Simulation summary

[Zn(C₆H₄O₂)(OH)(H₂O)]− in water, distorted tetrahedral, singlet, ligand bound by 2 phenolic O; ligand, in any protonation state: catecholate by B3LYP-D4/C-PCM with no outer waters → bond length from Zn to the ligand's phenolic O 1.982 Å, bond length from Zn to hydroxide 1.901 Å, bond length from Zn to water 2.148 Å